With harmonic transition-state theory on RPBE//rev-vdW-DF2, we obtain for the reaction SiIN(CH3)2* → SiN(CH3)2* + I* on Si-terminated TiSi(210) (axes b < c < a) a log10 of the forward rate constant in s⁻¹ (200 °C) of 11.9, a log10 of the forward rate constant in s⁻¹ (300 °C) of 12.1, a log10 of the forward rate constant in s⁻¹ (400 °C) of 12.1 and a log10 of the backward rate constant in s⁻¹ (300 °C, per site at unit coverages) of 12.6.